Simulation summary

DFT-PBEsol gives monoclinic ordered In0.5Al0.5P0.5Sb0.375As0.125 in No. 8 an energy of mixing from InAlPAs and InAlPSb in the Pm structure of 0.156 meV/atom.